Computed values

Task: estimate the SevenNet-0 (machine-learned potential) result for substitutional osmium on the iron site in ScFeSi (space group P4/nmm) (substitution level 1/8).
Answer: energy of substitution 0.2 eV

Task: estimate the DFT-r2SCAN result for Lu substituting for Ta in wolframite InTaO4 (space group P2/c) (1 in 4).
Answer: energy of substitution 4.3 eV

Q: What does DFT-r2SCAN give for substitutional tin on the silicon site in Co2AlSi2 (space group P-3m1) (substitution level 1/18)?
A: The energy of substitution is 1.6 eV.

Task: estimate the DFT-r2SCAN result for substitutional potassium on the rubidium site in Rb2NaHoF6 (space group Fm-3m) (substitution level 1/6) (remark: doubtful: the cell isn't fully relaxed).
Answer: energy of substitution 1.3 eV

Task: estimate the r²SCAN+rVV10 result for substitutional molybdenum on the platinum site in L12 PtNi3 (substitution level 1/8).
Answer: energy of substitution 1.0 eV

Task: estimate the DFT-HSE06 result for substitutional tungsten on the iridium site in VIr3 (space group Pm-3m) (substitution level 1/24).
Answer: energy of substitution 0.9 eV

Q: What does DFT-PBEsol give for Au substituting for Pd (site 2 of 4) in Pd9Cu2Bi (space group P4/mmm) (1 in 18)?
A: The energy of substitution is -0.1 eV.

Task: estimate the PET-OMAD-S+D3(BJ) (machine-learned potential) result for Mg substituting for Ga (site 2 of 3) in In2Ga3P3As2 (space group Cm) (1 in 9).
Answer: energy of substitution 0.2 eV

Q: What does OFR2 give for Si substituting for Ni in B2 NiAl (space group Pm-3m) (1 in 16) (remark: doubtful: it includes the strain energy of another functional's geometry)?
A: The energy of substitution is 2.2 eV.

Task: estimate the DFT-PBEsol result for substitutional silicon on the antimony site in Al5NAs3Sb (space group P1) (substitution level 1/4) (remark: doubtful).
Answer: energy of substitution 0.5 eV

Q: What does DFT-PBEsol give for As substituting for Ag in AgAlTe2 (space group I-42d) (1 in 8)?
A: The energy of substitution is 1.8 eV.

Q: What does DFT-PBEsol give for substitutional sulfur on the selenium site in MgHg3Se2Te2 (space group Cmm2) (substitution level 1/8)?
A: The energy of substitution is 0.0 eV.

Task: estimate the r²SCAN+rVV10 result for substitutional fluorine on the oxygen site (4-fold site) in RbFeS2O8 (space group P-3) (substitution level 1/24) (remark: not the ground state).
Answer: energy of substitution -0.2 eV

Task: estimate the DFT (LDA) result for substitutional vanadium on the hafnium site in Hf2S (space group P63/mmc) (substitution level 1/16) (remark: doubtful: it includes the strain energy of another functional's geometry).
Answer: energy of substitution 1.6 eV

Task: estimate the HSE06+D3(BJ) result for substitutional gallium on the tin site in ZrSnS2Se2 (space group P-1) (substitution level 1/4) (remark: doubtful: it includes the strain energy of another functional's geometry).
Answer: energy of substitution 0.7 eV

Q: What does BLYP give for substitutional silicon on the aluminum site in Ca4Zn2Al (space group R-3m) (substitution level 1/4) (remark: doubtful: it includes the strain energy of another functional's geometry)?
A: The energy of substitution is -0.1 eV.

Task: estimate the DFT (LDA) result for substitutional tin on the gallium site in V3GaC2 (space group P63/mmc) (substitution level 1/8) (remark: doubtful: it includes the strain energy of another functional's geometry).
Answer: energy of substitution 0.8 eV

Task: estimate the OFR2 result for As substituting for P (4-fold site) in LaCu4P3 (space group P4/mmm) (1 in 12) (remark: doubtful: it includes the strain energy of another functional's geometry).
Answer: energy of substitution 0.2 eV

Q: What does DFT-PBEsol give for substitutional lead on the arsenic site (4-fold site) in La2Rh4NiAs3 (space group C222) (substitution level 1/9) (remark: doubtful: it relaxed to a cell whose proportions differ from the given one's by over 8%)?
A: The energy of substitution is 1.9 eV.

Q: What does DFT-r2SCAN give for substitutional oxygen on the nitrogen site (site 1 of 2) in CaSiN2 (space group Pna21) (substitution level 1/16)?
A: The energy of substitution is -0.6 eV.

Q: What does DFT-HSE06 give for Zn substituting for Ga in Ca4Ag2InGa (space group R-3m) (1 in 4)?
A: The energy of substitution is 0.4 eV.

Q: What does SevenNet-l3i5 (machine-learned potential) give for substitutional molybdenum on the chromium site (8-fold site) in Cr5Ge3C (space group P63/mcm) (substitution level 1/20)?
A: The energy of substitution is 0.0 eV.

Task: estimate the DFT-PBEsol result for O substituting for F in CsHF (space group C2/m) (1 in 8).
Answer: energy of substitution 2.5 eV

Task: estimate the DFT-HSE06 result for substitutional chlorine on the sulfur site in braggite (PdPt3S4) (substitution level 1/16) (remark: doubtful: it includes the strain energy of another functional's geometry).
Answer: energy of substitution 1.8 eV